Computed values

Formula, Symmetry, System, Theory, Remark, Result
Na2InRhCl6, R3, on the lattice of Na2LiRhCl6, DFT-PBEsol, -, highest spin moment of any atom 1.522 μB
SrRuO4F, C2/m, -, DFT-PBEsol, -, density 3.361 g cm⁻³; mean nearest-neighbour distance 1.883 Å; unit cell dimension a 9.923 Å; b lattice parameter 7.867 Å; unit-cell edge length c 7.150 Å; β (conventional cell) 105.9 degrees
GaB2N2P, I-4m2, -, DFT-r2SCAN, -, frequency of the lowest Γ-point optical mode (negative values denote imaginary frequencies) 193.5 1/cm
KRhS2, R-3m, -, GW (G₀W₀@r²SCAN), -, computed band gap Eg 0.34 eV
TaTi2, Cmmm, -, r²SCAN+D3(BJ), -, average DOS within approximately ±0.2 eV of the Fermi level 1.925 states/eV per atom
Ba2BeN2, I4/mmm, "+1.5% uniaxial strain along [100], other dimensions held", revTPSS, -, computed band gap Eg 0.81 eV
W2Ti3C5, P-6m2, -, DFT-HSE06, doubtful: it includes the strain energy of another functional's geometry, formation enthalpy -0.22 eV per atom
M'-gadolinium tantalate, -, -, M06-SX, -, highest spin moment of any atom 6.889 μB
ordered Ti0.5Zr0.5Ni, Amm2, -, vdW-DF-cx, -, average DOS within approximately ±0.2 eV of the Fermi level 0.755 states/eV per atom; Fermi velocity averaged over the Fermi surface 2.475 10⁵ m/s
SrLaTi2O6, I-42m, -, DFT-PBEsol, -, volume 11.8 Å³/atom
SrZn2Al2, I4/mmm, -, DFT-PBEsol, -, "average DOS within approximately ±0.2 eV of the Fermi level 0.364 states/eV per atom; ħω_p (directional average) 5.962 eV; ħω_p,ab 6.144 eV; Drude plasma frequency for light polarized along c 5.581 eV; directionally averaged resistivity–mean free path product 12.27 10⁻¹⁶ Ω m²; in-plane ρλ product 11.47 10⁻¹⁶ Ω m²"
ordered Mg0.5Zn0.5O, P6_3mc, under 3 GPa, PET-MAD-S 1.6 (machine-learned potential), -, volume 11.6 Å³/atom
ZrWIr6, P4/mmm, -, DFT-PBEsol, -, average DOS within approximately ±0.2 eV of the Fermi level 0.385 states/eV per atom; G_VRH 215.8 GPa; aggregate Young's modulus Y (VRH) 533.5 GPa; elastic stiffness c11 636.7 GPa; elastic stiffness c12 132.2 GPa; elastic stiffness c13 231.7 GPa
Ca3Zn3S5Se, P3m1, -, PET-OMAD-S (machine-learned potential), -, volume 24.8 Å³/atom
Rb3At2IBr3Cl3, Cm, -, DFT-r2SCAN, -, density 4.283 g cm⁻³; mean nearest-neighbour distance 2.910 Å; b lattice parameter 6.309 Å; unit-cell edge length c 8.471 Å; β (conventional cell) 108.6 degrees; mean Rb-site bond distance (CN = 14) 3.933 Å
Sc2InAlN4, P3m1, -, DFT-r2SCAN, -, volume 13.7 Å³/atom